Calculated properties

Zn2GaAl (C2/m), +2.4% biaxial strain in the (001) plane, other dimensions held by r2SCAN (remark: doubtful: the k-mesh, or the interpolation on it, may be too coarse) -> DOS within ~0.2 eV of E_F 0.291 states/eV per atom, mean Fermi speed 14.12 10⁵ m/s
1T-HfSe2 (P-3m1, no. 164), +3.38% [11-20]/[1-100] shear strain by MACE-MPA-0+D3(BJ) (machine-learned potential) -> strain energy per atom 4.275 meV/atom, shear stress 1.693 GPa